First-principles data

* (010) Nb11Hf surface (Cmmm), 13.9 Å thick film: r2SCAN+SOC D(E) averaged from about 0.2 eV below to about 0.2 eV above EF 1.321 states/eV per atom